Crystal, Symmetry, Case, Method, Result
GeO₄Sn₃, #8, -, LDA, volume 16.0 Å³ per atom
BaCaO₆Ti₂, #123, "uniaxial [110] strain of +1.6%, laterally clamped", PBE, electron effective mass 0.61 electron masses